## H interstitial near the amorphous Al2O3/monolayer MoS2 interface, 0.4 Å deep on the ML MoS2 side of interface 2, +1 charge state bonded to 1 O, -1 charge state bonded to 1 Al
TASK results
remark: one site in one model; shallow levels aren't counted; its depth differs with its charge
most stable charge state for EF at the valence band maximum of monolayer MoS2: 1 e
stable charge state with the Fermi level at the conduction band minimum of monolayer MoS2: -1 e

## Mo vacancy near the interface of amorphous HfO2 on monolayer MoS2, 3.0 Å into the 2D MoS2 monolayer from interface 1, 6 S nearest neighbours
HSE06+D3(BJ) results
remark: one site in one model; shallow levels aren't counted; includes a wider rearrangement of the stack; the carrier is trapped on other atoms nearby
most stable charge state for EF at the valence band maximum of monolayer MoS2: 4 e
stable charge state with the Fermi level at the conduction band minimum of monolayer MoS2: -2 e